- Cu2TaTiSi4 in P4mm: r2SCAN meta-GGA ⟨ε2^inter⟩ (800–2500 nm) 26